[PET-MAD-S 1.6 (machine-learned potential)] TiW7 (#10), vanadium substituting for Ti, 1-in-4 replacement: substitution energy = 0.08 eV
[SevenNet-0 (machine-learned potential)] Th4O4SeS3 (#107): bulk elastic modulus = 120 GPa
[r2SCAN] LaSi2TaO8 (#119), (100) surface, film 10.3 angstroms in thickness: surface energy σ = 0.53 J/m²
[PBEsol] hcp Ag, (0001) surface, film 19.1 angstroms in thickness (remark: doubtful: it includes the strain energy of another functional's geometry): surface energy σ = 1.00 J/m² [expt.: Ag (Fm-3m): mean surface energy 1.13 J/m² (solid-vapor)]
[PET-OMat-S (machine-learned potential)] RhCo (#166), (11-20) surface, film 5.2 angstroms in thickness: surface energy σ = 2.31 J/m²
[PET-OMat-S (machine-learned potential)] ordered W0.6Mo0.4 (#69), (010) surface, film 4.5 angstroms in thickness: surface energy σ = 2.88 J/m²
[PBE+D3(BJ)] In3Ga3AsP5 (Cm) (remark: doubtful: it includes the strain energy of another functional's geometry): E_form = -0.26 eV/atom
[PET-OMat-S (machine-learned potential)] Cd3Hg2Se2Te3 (#160): E_form = -0.36 eV/atom
[MACE-MPA-0 (machine-learned potential)] TiMoN2 (#164): volume per atom = 9.9 Å3/atom
[PBEsol] Sb2SeTe2, V_Sb⁰ defect (next to 6 Te) in a sheet, 35-site supercell (remark: doubtful): net spin magnetic moment per cell = 0.920 μB
[PBE] In3AsSb2 (#44): E_form = -0.15 eV/atom
[PBEsol] GaN, (10-10) surface, film 8.3 angstroms in thickness: mean nearest-neighbor separation = 1.875 angstrom, distance between the top and bottom atomic planes of the slab = 6.410 angstrom, shortest interatomic distance = 1.814 angstrom
[AM05] ordered HgS0.5Te0.5 (#160), (11-20) surface, film 8.8 angstroms in thickness: calculated minimum direct band gap = 0.987 eV
[PBEsol] CoAgAl2, thin film exposing the (110) face, ≈8-Å-thick layer with the outermost Al substituted by In, indices in the ordered crystal's lattice basis: mean nearest-neighbor separation = 2.518 angstrom, thickness d from the bottommost to the topmost atom = 6.912 angstrom, d_NN between a substituted site and the rest of the film = 2.565 angstrom
[AM05] HfAl (#123), H_i⁰ defect, 32-site supercell: DOS within ~0.4 eV of E_F = 0.678 states/eV per atom
[rVV10] Sc2Se2Te (#166): calculated minimum direct band gap = 1.359 eV
[HSE06@PBE] In4TeSeS2, Te_S⁰ defect (site 1 of 2) in a sheet, 32-site supercell (remark: doubtful): ionization energy = 6.28 eV
[r²SCAN+rVV10] TaWMo2Si8 (#35) (remark: doubtful: it includes the strain energy of another functional's geometry): E_form = -0.41 eV/atom
[PBEsol] Ni2AuBi (#225): volume per atom = 15.4 Å3/atom
[HSE06] R8 Si (#148), (10-11) surface, hydrogen-terminated film, 19.8 Å thick: calculated minimum direct band gap = 1.009 eV [expt.: bulk Si (Fd-3m): smallest direct gap 3.3 eV (298 K)]
[SevenNet-l3i5 (machine-learned potential)] CSi3 (#8): volume per atom = 15.4 Å3/atom
[LDA] WCu (Cmme), (010) surface, 8.2 Å film: surface energy σ = 2.60 J/m²
[PBEsol] BaSrO4 (Pmn21), (100) surface, 5.1 Å film: EA = 0.93 eV
[HSE06] Sn4S7Se (Cm), As substituting for S (site 3 of 7), 7.14% As: calculated largest spacing between adjacent energy levels near the Fermi level = 0.611 eV, calculated HOMO-LUMO energy gap ΔE_HL = 0.000 eV, net spin magnetic moment per cell = 1 μB, maximum local spin moment = 0.276 μB